Pt3V [Pm-3m] (+1% uniaxial strain along [111]) was studied in MEAM (force field) (remark: without LO-TO splitting), where its highest Γ-point phonon frequency equals 245 cm-1.
Within DFT (LDA), AsPO4 [Cmcm] (remark: doubtful: it relaxed to a cell whose proportions differ from the given one's by over 8%; without LO-TO splitting) is found to have a highest Γ-point phonon frequency of 1078 cm-1.